| compound | symmetry | case | functional | remark | ionization energy [eV] |
|---|---|---|---|---|---|
| N3PrW(11-20) | R3c | - | r²SCAN | 4f levels left out | 5.5 |
| BaBi2Nb3O12Tl(0001) | R32 | - | r²SCAN | - | 5.1 |
| vaterite LuBO3 | C2/c | (010) surface | r²SCAN | - | 6.4 |
| AgInS2(010) | Pna21 | - | r2SCAN+rVV10 | - | 6.0 |